{"formula": "Os3Ti3V2", "sg": "R-3m, no. 166", "xc": "OFR2", "magnetic moment [μ_B/atom]": 0.00}